DFT results

formula & symmetry & method & energy of formation [eV per atom] \\
\hline
Pb$_2$Rh & Cmce & DFT (PBEsol) & -0.07 \\
Al$_4$PtRh$_2$ & R$\bar{3}$m & PET-OMat-S (machine-learned potential) & -0.93 \\